{"compound": "V_O near the a-Al2O3/a-In3GaZn2O8 interface", "system": "1.3 Å into the a-Al2O3 from interface 1", "method": "TASK", "remark": "one site in one model; a metastable level in HSE06; the same calculation in HSE06 missed its lab check", "transition level above valence band of amorphous In3GaZn2O8 (+1/0) [eV]": 1.91}